Mg3TiPt12 (space group P4/mmm) was studied in r2SCAN, where its bare conduction-electron plasma energy E_p equals 4.70 eV, its minimum unscreened plasma energy over polarizations equals 3.94 eV, its lowest bulk plasmon energy equals 21.01 eV, its plasmonic figure of merit −ε′/ε″ at 633 nm equals 0.23, its solar absorptance of an opaque sample equals 34 % and its luminous transmittance T_lum for a 10 nm thin film equals 13 %.
NbRh5Ga4 (space group P4/mmm) was studied in r2SCAN, where its bare conduction-electron plasma energy E_p equals 4.53 eV, its minimum unscreened plasma energy over polarizations equals 4.08 eV, its lowest bulk plasmon energy equals 20.36 eV, its solar absorptance of an opaque sample equals 44 %, its luminous transmittance T_lum for a 10 nm thin film equals 24 % and its hyperbolic window width equals 0.00 eV.
Within r2SCAN, C15 cerium dialuminide is found to have a bare conduction-electron plasma energy E_p of 3.41 eV, a minimum unscreened plasma energy over polarizations of 3.36 eV, a lowest bulk plasmon energy of 13.65 eV, a solar absorptance of an opaque sample of 38 %, a luminous transmittance T_lum for a 10 nm thin film of 19 % and an interband ε_2 averaged over 800–2500 nm of 52.
TiNi4Cu (space group F-43m) was studied in r2SCAN, where its bare conduction-electron plasma energy E_p equals 3.82 eV, its lowest bulk plasmon energy equals 9.83 eV, its plasmonic figure of merit −ε′/ε″ at 633 nm equals 0.45, its solar absorptance of an opaque sample equals 33 %, its luminous transmittance T_lum for a 10 nm thin film equals 19 % and its interband ε_2 averaged over 800–2500 nm equals 68.
La6SbP2Se3 (space group C2/m) was studied in r²SCAN+rVV10, where its bare conduction-electron plasma energy E_p equals 3.31 eV, its minimum unscreened plasma energy over polarizations equals 2.87 eV, its lowest bulk plasmon energy equals 1.45 eV, its transparency bandwidth above the plasmon resonance equals 0.24 eV, its solar absorptance of an opaque sample equals 60 % and its luminous transmittance T_lum for a 10 nm thin film equals 63 %.
Ta2W3Mo (space group Cmmm) was studied in r2SCAN, where its bare conduction-electron plasma energy E_p equals 6.90 eV, its minimum unscreened plasma energy over polarizations equals 6.66 eV, its plasmonic figure of merit −ε′/ε″ at 633 nm equals 0.22, its solar absorptance of an opaque sample equals 36 %, its luminous transmittance T_lum for a 10 nm thin film equals 21 % and its hyperbolic window width equals 0.00 eV.
LaAl3 (lanthanum trialuminide) (space group P63/mmc) was studied in r2SCAN, where its bare conduction-electron plasma energy E_p equals 3.33 eV, its minimum unscreened plasma energy over polarizations equals 3.13 eV, its lowest bulk plasmon energy equals 13.43 eV, its plasmonic figure of merit −ε′/ε″ at 633 nm equals 0.43, its solar absorptance of an opaque sample equals 31 % and its luminous transmittance T_lum for a 10 nm thin film equals 18 %.
MgTaRu2 (space group P4/mmm) was studied in r2SCAN, where its bare conduction-electron plasma energy E_p equals 5.31 eV, its minimum unscreened plasma energy over polarizations equals 4.40 eV, its lowest bulk plasmon energy equals 14.35 eV, its solar absorptance of an opaque sample equals 46 %, its luminous transmittance T_lum for a 10 nm thin film equals 19 % and its hyperbolic window width equals 0.00 eV.